Simulation summary

NSi3 (Cmmm) by vdW-DF2 (remark: doubtful: it relaxed to a cell whose proportions differ from the given one's by over 8%) → average volume per atom 32.4 Å³ per atom
CoInSr (Pnma) by GGA-PBEsol → ΔHf 0.04 eV atom⁻¹
β-Ge3N4 (P63/m), +1.2% shear strain between [1-100] and [11-20] by r²SCAN → conduction-band effective mass 0.25 m_0
Se10Sn2TiZr2 (P3m1) by HSE (remark: doubtful: it includes the strain energy of another functional's geometry) → ΔHf -1.02 eV atom⁻¹
BiCr2Te6 (P-31m), spins alternating (0001) planes by HSE → largest atomic spin magnetic moment 3.347 Bohr magnetons
AlPd3 (I4/mmm) by GGA-PBEsol (remark: doubtful: two programs disagree under PBEsol) → n(193 nm) 1.490
half-Heusler MgPtSn by r²SCAN → ΔHf -0.73 eV atom⁻¹
Al2Ta (P6422) by r²SCAN+SOC → average volume per atom 16.6 Å³ per atom
CdZnS2 (Amm2) by HSEsol → calculated direct gap Eg,dir 1.605 eV, median ħω of optical transitions 6.008 eV
Rb3SeO4F (I4/mcm), on the lattice of K3SeO4F by HSE → calculated direct gap Eg,dir 6.578 eV
CuMoSe4 (P1), P1 order with 67% unlike pairs by optPBE-vdW (remark: doubtful: it includes the strain energy of another functional's geometry) → ΔHf -0.12 eV atom⁻¹
Pd8Al (C2/m), on the lattice of Au8Al by r²SCAN → reflectance R at λ = 589 nm 64.24 %, n(589 nm) 2.095, absorption index k at 589 nm 3.723, n(193 nm) 1.014, absorption index k at 193 nm 1.342
BiCsSr (P4/nmm), at 2 GPa by mBJ → strong-absorption edge at α = 10 × 10⁴ cm⁻¹ 2.428 eV, reflectance R at λ = 589 nm 26.81 %, n(589 nm) 3.147, absorption index k at 589 nm 0.034, n(193 nm) 0.902, absorption index k at 193 nm 1.171
wurtzite CdS by QSGW → calculated direct gap Eg,dir 2.871 eV; vs observed: band gap 2.42 eV (hexagonal)
In3MnSr (Pm-3m), +1% uniaxial strain along [001] by r²SCAN → density ρ 5.859 g/cm3, average distance from each atom to its closest neighbor 2.794 Å, shortest bond length from Sr to its first coordination sphere 3.642 Å, largest Sr–ligand distance in the first coordination shell 3.661 Å, strain averaged over the two transverse directions -0.011 %
Al3Ga2InP6 (P3m1) by GFN1-xTB (tight binding) → G_VRH 33.44 GPa, Hill Young's modulus EH 86.68 GPa, elastic stiffness constant C11 117.2 GPa, elastic stiffness constant C12 52.95 GPa, elastic stiffness constant C13 37.47 GPa, elastic stiffness constant C33 147.6 GPa
MoO5Sr2 (I4mm), on the lattice of Ba2MoO5 by AM05 (remark: doubtful) → hole eff. mass (directional harmonic avg.) 3.229 m_0
Ca4NiPd3Zn2 (C2) by GGA-PBEsol → frequency of the lowest Γ-point optical mode (negative values denote imaginary frequencies) 79.50 cm⁻¹
B2GaGeHf4 (P-6m2) by PET-MAD-S 1.6 (machine-learned potential) (remark: without LO-TO splitting) → highest phonon wavenumber at q = 0 (without LO–TO splitting) 574 cm⁻¹
NiAs-type AuSn by PET-OMat-S (machine-learned potential) → elastic stiffness constant C44 20.49 GPa, Poisson's ratio (Voigt–Reuss–Hill average) 0.369, polycrystalline longitudinal elastic wave velocity vl 2.902 km/s, polycrystalline transverse sound velocity 1.323 km/s, Debye temperature from elastic wave velocities 154.2 K; vs observed: Poisson's ratio 0.3 (δ, polycrystal, resonance)
monoclinic HNaO by r²SCAN → ΔHf -1.43 eV atom⁻¹; vs observed: HNaO (rhombic, Cmcm): formation enthalpy -425 kJ/mol (298 K)
Hf2NiSbTi4 (Pm), -1.6% biaxial strain in the (100) plane by GGA-PBEsol → average DOS within approximately ±0.2 eV of the Fermi level 0.910 states/eV per atom, strain energy 7.113 meV per atom, ⟨σ∥⟩ (tension positive) -4.372 GPa
Pt7Ti (Fm-3m) by PET-OMat-S (machine-learned potential) → frequency of the lowest Γ-point optical mode (negative values denote imaginary frequencies) 48.37 cm⁻¹
CaPb6Sc (P4/mmm) by HSE (remark: doubtful: it includes the strain energy of another functional's geometry) → ΔHf -0.27 eV atom⁻¹